* wurtzite gallium nitride in P63mc, No. 186, H–Fe complex (H_i–Fe_Ga), charge 0, spin 2, about Cs symmetry, nucleus: Ga with 4 N at 1.92 to 1.96 Å, 3.4 Å from the atom with the most spin: PBEsol on HSE06 geometries (remark: the isotropic part lacks core polarization) Fermi contact term for ⁶⁹Ga 14.3 MHz, b(⁶⁹Ga) (axial hf term, A∥ = a + 2b) 1.52 MHz